- Pt impurity at the Sigma 11 (113) symmetric tilt boundary about [1-10] in fcc Ir, A = 0.86 nm² per solute: DFT-r2SCAN (remark: this method missed its lab check) energy change on moving the solute from a substitutional site in bulk Ir to the most stable segregation site -0.18 eV